Calculated properties

| crystal | space group | system | method | remark | result |
|---|---|---|---|---|---|
| anatase TiO2 | #141 | Bi-for-Ti substitution, charge 0, spin 1/2, about D2d symmetry, nucleus: O with 2 Ti at 1.89 to 1.96 Å and 1 Bi at 2.11 Å, 2.11 Å from the atom with the most spin, mean of 4 alike | HSE | this charge is never the stable one | ¹⁷O Fermi contact term -61.1 MHz; uniaxial hyperfine constant b of the oxygen-17 nucleus (A∥ = a + 2b) -13.3 MHz; ¹⁷O quadrupole coupling constant -3.50 MHz; quadrupolar asymmetry parameter ηQ 0.34; ∫(ρ↑ − ρ↓) dV over the atom's Voronoi cell 0.081 electrons; site-projected net spin of s character (PAW sphere) 0.007 electrons |
| gaseous SeF3 | - | name: selenium trifluoride | binary-encounter-Bethe (BEB) theory on G0W0 levels//ωB97X-D3(BJ) | not checked against measurements | total EI cross section (12 eV) 0.0254 Å²; total EI cross section (15 eV) 0.215 Å²; total EI cross section (20 eV) 1.28 Å²; total EI cross section (30 eV) 3.42 Å²; total EI cross section (50 eV) 5.71 Å²; total EI cross section (70 eV) 6.62 Å² |
| 2D HfOCl2 (monolayer, NbOI2 prototype) | - | optimized after seeding polar displacements | r2SCAN+rVV10 | not checked against measurements; it has no polar well; another form is lower than the polar one | Hf–O interatomic distance around Hf with 6 nearest neighbours 1.96 Å; Hf–Cl interatomic distance around Hf with 6 nearest neighbours 2.54 Å |
| A-type La2O3 | - | Ge-for-La substitution, charge -2, spin 1/2, about C1 symmetry, nucleus: Ge with 2 O at 1.94 to 1.98 Å and 1 La at 3.25 Å, part of the defect and with the most spin | DD-PBE0 on HSE06 geometries | this charge is never the stable one; the isotropic part lacks core polarization | ⁷³Ge isotropic HF parameter a 46.7 MHz; uniaxial part (A∥ − A_iso)/2 of the Ge-73 hyperfine tensor -26.2 MHz |
| wurtzite GaN | - | complex of a S-for-N substitution and a Fe-for-Ga substitution, charge 0, spin 2, about Cs symmetry, nucleus: Ga with 4 N at 1.92 to 1.97 Å, 2.88 Å from the atom with the most spin, mean of 2 alike | HSE | the isotropic part lacks core polarization | isotropic hyperfine parameter a(⁶⁹Ga) 3.94 MHz; Ga-69 dipolar hyperfine constant A_dip (A∥ = A_iso + 2A_dip) 0.67 MHz |
| SiH3SiH2SiH2 on Si-terminated NiSi2(111) with 5.2 preadsorbed CH2CHCH2 per nm² | - | surface cell area 1.15 nm² | rev-vdW-DF2 | this method missed its lab check on clean surfaces; the surface itself rearranges; the layer has a lower arrangement that the search missed; the search may have missed a lower arrangement of the layer | formation energy with SiH4(g) and H2(g) as reference states 0.10 eV |
| Cu2Al3 | P-3m1 | interstitial O, having pushed one Cu off its site | r²SCAN | another form has nearly the same energy | O offset from the closest perfect-lattice Cu site 1.49 Å |
| V_In near the Al2O3/In0.5Ga0.5As(110) interface | - | distance 7.0 Å into In0.5Ga0.5As from interface 2, (110) lower face of In0.5Ga0.5As meeting Al2O3, site coordinated by 4 As | HISS | one site in one model; the defect moves or rebonds away from this site; the same calculation in HSE06 missed its lab check | effective electron correlation energy, U_eff, of the defect in charge state +2 -0.47 eV; effective electron correlation energy, U_eff, of the defect in charge state +1 0.65 eV; effective electron correlation energy, U_eff, of the defect in charge state 0 -0.20 eV |
| amorphous In-Ga oxide (In:Ga = 1:5) | - | O atom (bonded to 3 Ga; 3.03 Å from the defect) at an O vacancy with one H 2.2 Å away (charge -1; as H on metal; the missing O was bonded to 3 Ga; the metals nearest to the vacant site are Ga at 1.5 Å, Ga at 1.6 Å, Ga at 2.2 Å, In at 3.2 Å and Ga at 3.4 Å) | r²SCAN | such values missed their lab check; a learned potential made the glass; metals trap two of the electrons, and in HSE06 such forms are almost never as stable as charge +1 | ¹⁷O NMR quadrupolar coupling parameter C_Q 4.82 MHz; ηQ 0.30 |
| Si4O5N2 glass | - | reaction Si-N + HCl → Si-Cl + H-N of one molecule with one Si-N bond, for a single 1.84 Å bond selected for a low-lying final state, target Si attached to 3 O and 1 N, leaving N 3-fold coordinated by Si at 110° and 142° to the bond | r2SCAN+rVV10 | this method missed its lab check on reaction energies; a learned potential made the glass | reaction energy ΔE referenced to the isolated molecule and the bare glass, negative if favorable -1.66 eV |
| non-crystalline In-Zn oxide of metal composition In:Zn = 5:1 | - | Zn atom (bonded to 5 O; to 4 O without the defect; 3.35 Å from the defect) at an O vacancy holding two H (charge 0; as two H on metals; the missing O was bonded to 3 In; nearest metals In at 1.8 Å, In at 2.2 Å, In at 2.3 Å, In at 3.1 Å and In at 3.3 Å) | r²SCAN | not checked against measurements; a learned potential made the glass; includes a lasting rearrangement of the glass; with the core hole its sign may differ | initial-state contribution to the Zn 1s binding energy shift from the average over Zn atoms in the defect-free film -0.02 eV; Zn 1s binding energy shift without final-state effects, relative to the same atom in the absence of the defect -0.05 eV |
| MgF2 | P42/mnm | rutile-type structure, in shear on (001) along [010], other stresses relaxed | GGA-PBEsol | - | shear force per unit deformed area at 21% shear strain 10.4 GPa; shear force per unit deformed area at 24.5% shear strain 12.0 GPa; shear force per unit deformed area at 28% shear strain 13.4 GPa; shear force per unit deformed area at 31.5% shear strain 14.8 GPa; shear force per unit deformed area at 32.4% shear strain 15.1 GPa; shear force per unit deformed area at 33.7% shear strain 15.3 GPa |